Computed values

| crystal | symmetry | system | method | highest direction-averaged electron power factor (PF), modelled by a fit to full matrix elements [μW/(cm K²)] |
|---|---|---|---|---|
| AgZn2AlO4 | I-42m | carriers: electrons | a model fitted to full electron-phonon transport (PBEsol, on bands fitted to HSE06's) | 3.3 |